PBEsol run on SnPt2U (P6_3/mmc) finished: unit cell dimension a = 4.129 Å, c lattice constant = 11.43 Å
r²SCAN run on Al2Ru3Mo (P4/mmm), nickel replacing aluminum, 1 in 8 finished: unit cell dimension a = 2.990 Å, c lattice constant = 9.158 Å, average of the 14 shortest interatomic distances from the doping site = 2.748 Å, per-atom volume change ΔV/V0 = -0.776 %